Computed values

An O atom (bonded to 3 Ga and 1 Zn; 2.52 Å from the defect) at an O vacancy (charge +2; the missing O was bonded to 2 Ga and 1 Zn; nearest metals Zn at 1.8 Å, Ga at 2.0 Å, Ga at 2.4 Å, Ga at 3.0 Å and Zn at 3.2 Å) in amorphous Ga-Zn-O with Ga:Zn = 1:1 was studied in r2SCAN meta-GGA (remark: not checked against measurements; a learned potential made the glass; without the cell's charged background, about 0.2 eV higher per unit of positive charge; with the core hole its sign may differ), where its initial-state O 1s binding energy relative to the average for oxygen in the defect-free film equals 0.02 eV and its initial-state ΔBE(O 1s) vs. the same atom without the defect equals 0.17 eV. Within r2SCAN meta-GGA, an O atom (bonded to 1 In and 2 Ga; 3.85 Å from the defect) at interstitial H (charge +1; as a hydroxyl; nearest metals Ga at 2.6 Å, Ga at 2.6 Å, Ga at 2.7 Å, Ga at 3.1 Å and In at 3.3 Å) in amorphous In-Ga oxide (In:Ga = 1:2) (remark: not checked against measurements; a learned potential made the glass; includes a lasting rearrangement of the glass; without the cell's charged background, about 0.2 eV higher per unit of positive charge; with the core hole its sign may differ) is found to have an initial-state O 1s binding energy relative to the average for oxygen in the defect-free film of -0.08 eV and an initial-state ΔBE(O 1s) vs. the same atom without the defect of 0.25 eV. Within r2SCAN meta-GGA, an O atom (bonded to 2 Ga and 1 Zn; 3.69 Å from the defect) at an O vacancy holding two H (charge +2; as one H on metal and a hydroxyl; the missing O was bonded to 3 Ga; nearest metals Ga at 1.8 Å, Ga at 1.8 Å, Ga at 2.5 Å, Ga at 3.3 Å and Ga at 3.4 Å) in amorphous Ga-Zn-O with Ga:Zn = 5:1 (remark: not checked against measurements; a learned potential made the glass; without the cell's charged background, about 0.2 eV higher per unit of positive charge; with the core hole its sign may differ) is found to have an initial-state O 1s binding energy relative to the average for oxygen in the defect-free film of 0.41 eV and an initial-state ΔBE(O 1s) vs. the same atom without the defect of 0.26 eV. Within r2SCAN meta-GGA, an O atom (bonded to 1 In, 1 Ga and 1 Zn; 3.60 Å from the defect) at an O vacancy (charge 0; the missing O was bonded to 1 In, 1 Ga and 1 Zn; nearest metals Ga at 1.7 Å, In at 1.8 Å, Zn at 1.9 Å, Ga at 3.7 Å and In at 4.0 Å) in amorphous In-Ga-Zn oxide (In:Ga:Zn = 1:2:1) (remark: not checked against measurements; a learned potential made the glass; with the core hole its sign may differ) is found to have an initial-state O 1s binding energy relative to the average for oxygen in the defect-free film of -0.35 eV and an initial-state ΔBE(O 1s) vs. the same atom without the defect of -0.02 eV. Within r2SCAN meta-GGA, an O atom (neighbours Zn at 2.03 Å (which has 5 O), In at 2.05 Å (4 O), In at 2.11 Å (4 O); 2.75 Å from the defect) at an O vacancy holding two H (charge 0; as two H on metals; the missing O was bonded to 4 In; nearest metals In at 2.1 Å, In at 2.2 Å, In at 2.3 Å, In at 2.4 Å and Ga at 3.2 Å) in a-InGaZnO (In:Ga:Zn = 4:1:1) (remark: not checked against measurements; a learned potential made the glass; with the core hole its sign may differ) is found to have an initial-state O 1s binding energy relative to the average for oxygen in the defect-free film of 0.00 eV and an initial-state ΔBE(O 1s) vs. the same atom without the defect of 0.36 eV. Within r2SCAN meta-GGA, an O atom (bonded to 3 In and 1 Zn; 3.09 Å from the defect) at interstitial H (charge -1; as H on metal; nearest metals In at 1.9 Å, In at 2.0 Å, Zn at 2.9 Å, In at 3.1 Å and In at 3.1 Å) in amorphous In-Zn-O with In:Zn = 2:1 (remark: not checked against measurements; a learned potential made the glass; usually not the lowest form at this charge; without the cell's charged background, about 0.2 eV higher per unit of positive charge; with the core hole its sign may differ) is found to have an initial-state O 1s binding energy relative to the average for oxygen in the defect-free film of 0.25 eV and an initial-state ΔBE(O 1s) vs. the same atom without the defect of 0.27 eV. Within r2SCAN meta-GGA, an O atom (bonded to 3 In and 1 Ga; 3.09 Å from the defect) at an O vacancy (charge 0; the missing O was bonded to 2 In and 1 Ga; nearest metals In at 1.6 Å, Ga at 1.7 Å, In at 2.6 Å, In at 3.3 Å and In at 3.6 Å) in amorphous In-Ga-O with In:Ga = 2:1 (remark: not checked against measurements; a learned potential made the glass; with the core hole its sign may differ) is found to have an initial-state O 1s binding energy relative to the average for oxygen in the defect-free film of 0.04 eV and an initial-state ΔBE(O 1s) vs. the same atom without the defect of -0.09 eV. Within r2SCAN meta-GGA, an O atom (bonded to 4 Ga; 2.83 Å from the defect) at an O vacancy holding one H (charge -1; as H on metal; the missing O was bonded to 1 In and 2 Ga; nearest metals Ga at 1.4 Å, Ga at 1.6 Å, In at 2.4 Å, Ga at 2.8 Å and Ga at 3.4 Å) in amorphous In-Ga oxide (In:Ga = 1:5) (remark: not checked against measurements; a learned potential made the glass; metals trap two of the electrons, and in HSE06 such forms are almost never as stable as charge +1; without the cell's charged background, about 0.2 eV higher per unit of positive charge; with the core hole its sign may differ) is found to have an initial-state O 1s binding energy relative to the average for oxygen in the defect-free film of -0.07 eV and an initial-state ΔBE(O 1s) vs. the same atom without the defect of -0.10 eV. Within r2SCAN meta-GGA, an O atom (bonded to 1 In and 2 Ga; 2.85 Å from the defect) at an O vacancy holding two H (charge 0; as two H on metals; the missing O was bonded to 1 In, 1 Ga and 1 Zn; nearest metals Ga at 1.7 Å, Zn at 2.1 Å, In at 2.3 Å, Ga at 3.3 Å and Ga at 3.7 Å) in a-InGaZnO (In:Ga:Zn = 1:4:1) (remark: not checked against measurements; a learned potential made the glass; with the core hole its sign may differ) is found to have an initial-state O 1s binding energy relative to the average for oxygen in the defect-free film of 0.04 eV and an initial-state ΔBE(O 1s) vs. the same atom without the defect of 0.27 eV. An O atom (bonded to 2 In, 1 Ga and 1 Zn; 3.95 Å from the defect) at an O vacancy (charge +2; the missing O was bonded to 2 In and 1 Zn; nearest metals In at 1.7 Å, In at 2.4 Å, Zn at 2.8 Å, Ga at 3.1 Å and Zn at 3.5 Å) in a-InGaZnO (In:Ga:Zn = 2:1:2) was studied in r2SCAN meta-GGA (remark: not checked against measurements; a learned potential made the glass; without the cell's charged background, about 0.2 eV higher per unit of positive charge; with the core hole its sign may differ), where its initial-state O 1s binding energy relative to the average for oxygen in the defect-free film equals 0.38 eV and its initial-state ΔBE(O 1s) vs. the same atom without the defect equals -0.05 eV. An O atom (bonded to 3 Ga; 2.91 Å from the defect) at interstitial H (charge -1; as a hydroxyl; nearest metals Ga at 2.3 Å, Ga at 2.6 Å, In at 2.6 Å, Ga at 2.7 Å and In at 2.7 Å) in amorphous In-Ga oxide (In:Ga = 1:1) was studied in r2SCAN meta-GGA (remark: not checked against measurements; a learned potential made the glass; metals trap two of the electrons, and in HSE06 such forms are almost never as stable as charge +1; includes a lasting rearrangement of the glass; without the cell's charged background, about 0.2 eV higher per unit of positive charge; with the core hole its sign may differ), where its initial-state O 1s binding energy relative to the average for oxygen in the defect-free film equals 0.45 eV and its initial-state ΔBE(O 1s) vs. the same atom without the defect equals 0.69 eV. Within r2SCAN meta-GGA, an O atom (bonded to 3 Ga; 2.53 Å from the defect) at interstitial H (charge -1; as H on metal; nearest metals Ga at 1.6 Å, Ga at 1.8 Å, Ga at 2.8 Å, Ga at 2.8 Å and Ga at 3.0 Å) in amorphous Ga2O3 (remark: not checked against measurements; a learned potential made the glass; usually not the lowest form at this charge; includes a lasting rearrangement of the glass; without the cell's charged background, about 0.2 eV higher per unit of positive charge; with the core hole its sign may differ) is found to have an initial-state O 1s binding energy relative to the average for oxygen in the defect-free film of 0.33 eV and an initial-state ΔBE(O 1s) vs. the same atom without the defect of 0.04 eV. An O atom (bonded to 2 In and 1 Zn; 3.77 Å from the defect) at an O vacancy with two H 4.3 Å away (charge 0; as two H on metals; the missing O was bonded to 4 In; the metals nearest to the vacant site are In at 2.2 Å, In at 2.7 Å, In at 2.7 Å, In at 2.9 Å and Zn at 3.0 Å) in amorphous In-Zn-O with In:Zn = 1:2 was studied in r2SCAN meta-GGA (remark: not checked against measurements; a learned potential made the glass; includes a lasting rearrangement of the glass; with the core hole its sign may differ), where its initial-state O 1s binding energy relative to the average for oxygen in the defect-free film equals -0.61 eV and its initial-state ΔBE(O 1s) vs. the same atom without the defect equals -0.15 eV. Within r2SCAN meta-GGA, an O atom (bonded to 1 In and 3 Zn; 3.13 Å from the defect) at an O vacancy (charge 0; the missing O was bonded to 2 In and 2 Zn; nearest metals In at 1.7 Å, Zn at 1.9 Å, Zn at 2.1 Å, In at 2.9 Å and Zn at 3.2 Å) in amorphous In-Zn oxide (In:Zn = 1:5) (remark: not checked against measurements; a learned potential made the glass; it may ionize in a larger cell; with the core hole its sign may differ) is found to have an initial-state O 1s binding energy relative to the average for oxygen in the defect-free film of 0.54 eV and an initial-state ΔBE(O 1s) vs. the same atom without the defect of 0.22 eV. Within r2SCAN meta-GGA, an O atom (bonded to 3 In and 1 Ga; 2.96 Å from the defect) at an O vacancy holding one H (charge -1; as H on metal; the missing O was bonded to 2 In and 1 Zn; nearest metals In at 1.8 Å, In at 1.9 Å, Zn at 2.2 Å, Ga at 3.3 Å and Zn at 3.5 Å) in a-InGaZnO4 (cooling rate 3 K/ps) (remark: not checked against measurements; a learned potential made the glass; it may ionize in a larger cell; metals trap two of the electrons, and in HSE06 such forms are almost never as stable as charge +1; without the cell's charged background, about 0.2 eV higher per unit of positive charge; with the core hole its sign may differ) is found to have an initial-state O 1s binding energy relative to the average for oxygen in the defect-free film of 0.20 eV and an initial-state ΔBE(O 1s) vs. the same atom without the defect of -0.11 eV. Within r2SCAN meta-GGA, an O atom (bonded to 3 In and 1 Ga; 3.02 Å from the defect) at interstitial H (charge -1; as a hydroxyl; nearest metals Ga at 2.5 Å, In at 2.7 Å, Ga at 2.7 Å, In at 2.9 Å and Ga at 3.1 Å) in a-InGaZnO (In:Ga:Zn = 3:1:1) (remark: not checked against measurements; a learned potential made the glass; it may ionize in a larger cell; metals trap two of the electrons, and in HSE06 such forms are almost never as stable as charge +1; includes a lasting rearrangement of the glass; without the cell's charged background, about 0.2 eV higher per unit of positive charge; with the core hole its sign may differ) is found to have an initial-state O 1s binding energy relative to the average for oxygen in the defect-free film of 0.14 eV and an initial-state ΔBE(O 1s) vs. the same atom without the defect of -0.32 eV. An O atom (bonded to 1 In, 1 Ga and 1 Zn; 2.80 Å from the defect) at an O vacancy (charge +2; the missing O was bonded to 2 In and 2 Zn; nearest metals In at 2.3 Å, In at 2.6 Å, Zn at 2.7 Å, Zn at 3.0 Å and Zn at 3.1 Å) in a-InGaZnO (In:Ga:Zn = 2:1:3) was studied in r2SCAN meta-GGA (remark: not checked against measurements; a learned potential made the glass; without the cell's charged background, about 0.2 eV higher per unit of positive charge; with the core hole its sign may differ), where its initial-state O 1s binding energy relative to the average for oxygen in the defect-free film equals 0.04 eV and its initial-state ΔBE(O 1s) vs. the same atom without the defect equals 0.37 eV. An O atom (bonded to 1 Ga and 3 Zn; 2.73 Å from the defect) at an O vacancy holding one H (charge +1; as H on metal; the missing O was bonded to 1 Ga and 2 Zn; nearest metals Zn at 1.8 Å, Ga at 1.8 Å, Ga at 2.8 Å, Zn at 2.9 Å and Zn at 3.4 Å) in amorphous In-Ga-Zn oxide (In:Ga:Zn = 1:3:6) was studied in r2SCAN meta-GGA (remark: not checked against measurements; a learned potential made the glass; without the cell's charged background, about 0.2 eV higher per unit of positive charge; with the core hole its sign may differ), where its initial-state O 1s binding energy relative to the average for oxygen in the defect-free film equals -0.13 eV and its initial-state ΔBE(O 1s) vs. the same atom without the defect equals 0.14 eV. Within r2SCAN meta-GGA, an O atom (bonded to 2 In, 1 Ga and 1 Zn; 3.93 Å from the defect) at an O vacancy holding one H (charge -1; as H on metal; the missing O was bonded to 1 In and 2 Zn; nearest metals Zn at 1.6 Å, Zn at 1.8 Å, In at 1.8 Å, Zn at 2.8 Å and In at 2.9 Å) in a-InGaZnO (In:Ga:Zn = 1:1:4) (remark: not checked against measurements; a learned potential made the glass; metals trap two of the electrons, and in HSE06 such forms are almost never as stable as charge +1; without the cell's charged background, about 0.2 eV higher per unit of positive charge; with the core hole its sign may differ) is found to have an initial-state O 1s binding energy relative to the average for oxygen in the defect-free film of 0.01 eV and an initial-state ΔBE(O 1s) vs. the same atom without the defect of 0.00 eV. Within r2SCAN meta-GGA, an O atom (bonded to 2 In and 1 Ga; 2.75 Å from the defect) at an O vacancy holding two H (charge 0; as two H on metals; the missing O was bonded to 2 In and 2 Zn; nearest metals Zn at 1.8 Å, In at 2.2 Å, In at 2.4 Å, Zn at 2.6 Å and Ga at 3.3 Å) in amorphous In-Ga-Zn oxide (In:Ga:Zn = 1:1:2) (remark: not checked against measurements; a learned potential made the glass; with the core hole its sign may differ) is found to have an initial-state O 1s binding energy relative to the average for oxygen in the defect-free film of 0.00 eV and an initial-state ΔBE(O 1s) vs. the same atom without the defect of 0.21 eV. An O atom (bonded to 3 In and 1 Zn; 3.85 Å from the defect) at an O vacancy holding one H (charge -1; as H on metal; the missing O was bonded to 4 In; nearest metals In at 1.9 Å, In at 2.1 Å, In at 2.4 Å, In at 2.9 Å and Ga at 3.5 Å) in amorphous In-Ga-Zn oxide (In:Ga:Zn = 3:2:1) was studied in r2SCAN meta-GGA (remark: not checked against measurements; a learned potential made the glass; it may ionize in a larger cell; metals trap two of the electrons, and in HSE06 such forms are almost never as stable as charge +1; without the cell's charged background, about 0.2 eV higher per unit of positive charge; with the core hole its sign may differ), where its initial-state O 1s binding energy relative to the average for oxygen in the defect-free film equals -0.39 eV and its initial-state ΔBE(O 1s) vs. the same atom without the defect equals -0.15 eV. An O atom (bonded to 2 Ga and 2 Zn; 3.52 Å from the defect) at an O vacancy (charge +2; the missing O was bonded to 1 Ga and 2 Zn; nearest metals Zn at 2.3 Å, Zn at 2.6 Å, Ga at 2.9 Å, Zn at 3.1 Å and Zn at 3.1 Å) in amorphous Ga-Zn oxide (Ga:Zn = 1:2) was studied in r2SCAN meta-GGA (remark: not checked against measurements; a learned potential made the glass; without the cell's charged background, about 0.2 eV higher per unit of positive charge; with the core hole its sign may differ), where its initial-state O 1s binding energy relative to the average for oxygen in the defect-free film equals 0.93 eV and its initial-state ΔBE(O 1s) vs. the same atom without the defect equals 0.11 eV. Within r2SCAN meta-GGA, an O atom (bonded to 2 In and 2 Ga; 3.32 Å from the defect) at interstitial H (charge +1; as a hydroxyl; nearest metals Ga at 2.6 Å, In at 2.7 Å, In at 2.7 Å, Zn at 3.2 Å and Ga at 3.2 Å) in amorphous In-Ga-Zn oxide (In:Ga:Zn = 2:3:1) (remark: not checked against measurements; a learned potential made the glass; includes a lasting rearrangement of the glass; without the cell's charged background, about 0.2 eV higher per unit of positive charge; with the core hole its sign may differ) is found to have an initial-state O 1s binding energy relative to the average for oxygen in the defect-free film of 1.14 eV and an initial-state ΔBE(O 1s) vs. the same atom without the defect of 0.38 eV. Within r2SCAN meta-GGA, an O atom (bonded to 1 In and 3 Zn; 2.53 Å from the defect) at an O vacancy (charge +2; the missing O was bonded to 2 In and 2 Zn; nearest metals Zn at 2.1 Å, In at 2.2 Å, In at 2.3 Å, Zn at 2.4 Å and Zn at 3.2 Å) in a-InGaZnO (In:Ga:Zn = 5:1:6) (remark: not checked against measurements; a learned potential made the glass; without the cell's charged background, about 0.2 eV higher per unit of positive charge; with the core hole its sign may differ) is found to have an initial-state O 1s binding energy relative to the average for oxygen in the defect-free film of 0.17 eV and an initial-state ΔBE(O 1s) vs. the same atom without the defect of 0.32 eV. An O atom (bonded to 3 In and 1 Ga; 2.67 Å from the defect) at an O vacancy with one H 3.6 Å away (charge -1; as H on metal; the missing O was bonded to 3 In and 1 Ga; the metals nearest to the vacant site are Ga at 1.3 Å, In at 1.7 Å, In at 2.6 Å, In at 2.6 Å and In at 3.7 Å) in amorphous In-Ga-O with In:Ga = 3:1 was studied in r2SCAN meta-GGA (remark: not checked against measurements; a learned potential made the glass; metals trap two of the electrons, and in HSE06 such forms are almost never as stable as charge +1; without the cell's charged background, about 0.2 eV higher per unit of positive charge; with the core hole its sign may differ), where its initial-state O 1s binding energy relative to the average for oxygen in the defect-free film equals 0.27 eV and its initial-state ΔBE(O 1s) vs. the same atom without the defect equals 0.07 eV. An O atom (bonded to 2 In and 1 Zn; to 3 In and 1 Zn without the defect; 1.64 Å from the defect) at interstitial H (charge -1; as a hydroxyl; nearest metals In at 2.6 Å, Zn at 2.6 Å, In at 2.6 Å, In at 2.9 Å and Zn at 2.9 Å) in amorphous In-Zn-O with In:Zn = 1:1 was studied in r2SCAN meta-GGA (remark: not checked against measurements; a learned potential made the glass; metals trap two of the electrons, and in HSE06 such forms are almost never as stable as charge +1; includes a lasting rearrangement of the glass; without the cell's charged background, about 0.2 eV higher per unit of positive charge; with the core hole its sign may differ), where its initial-state O 1s binding energy relative to the average for oxygen in the defect-free film equals -0.20 eV and its initial-state ΔBE(O 1s) vs. the same atom without the defect equals -0.35 eV. Within r2SCAN meta-GGA, an O atom (bonded to 4 Zn; 2.84 Å from the defect) at an O vacancy with one H 2.8 Å away (charge -1; as H on metal; the missing O was bonded to 1 Ga and 2 Zn; the metals nearest to the vacant site are Zn at 1.5 Å, Ga at 1.6 Å, Zn at 1.9 Å, Zn at 3.2 Å and Zn at 3.5 Å) in amorphous Ga-Zn-O with Ga:Zn = 1:5 (remark: not checked against measurements; a learned potential made the glass; metals trap two of the electrons, and in HSE06 such forms are almost never as stable as charge +1; without the cell's charged background, about 0.2 eV higher per unit of positive charge; with the core hole its sign may differ) is found to have an initial-state O 1s binding energy relative to the average for oxygen in the defect-free film of -0.12 eV and an initial-state ΔBE(O 1s) vs. the same atom without the defect of 0.12 eV. Within r2SCAN meta-GGA, an O atom (bonded to 4 In; 3.43 Å from the defect) at an O vacancy holding one H (charge +1; as H on metal; the missing O was bonded to 3 In; nearest metals In at 1.9 Å, In at 2.0 Å, In at 2.1 Å, In at 3.6 Å and In at 3.7 Å) in amorphous In-Zn-O with In:Zn = 5:1 (remark: not checked against measurements; a learned potential made the glass; without the cell's charged background, about 0.2 eV higher per unit of positive charge; with the core hole its sign may differ) is found to have an initial-state O 1s binding energy relative to the average for oxygen in the defect-free film of 0.40 eV and an initial-state ΔBE(O 1s) vs. the same atom without the defect of 0.01 eV. An O atom (bonded to 1 Ga and 2 Zn; to 1 Ga and 3 Zn without the defect; 3.19 Å from the defect) at interstitial H (charge -1; as a hydroxyl; nearest metals Ga at 2.4 Å, Zn at 2.5 Å, Zn at 3.1 Å, Ga at 3.1 Å and Zn at 3.2 Å) in amorphous Ga-Zn-O with Ga:Zn = 2:1 was studied in r2SCAN meta-GGA (remark: not checked against measurements; a learned potential made the glass; it may ionize in a larger cell; metals trap two of the electrons; without the cell's charged background, about 0.2 eV higher per unit of positive charge; with the core hole its sign may differ), where its initial-state O 1s binding energy relative to the average for oxygen in the defect-free film equals -0.96 eV and its initial-state ΔBE(O 1s) vs. the same atom without the defect equals -0.79 eV.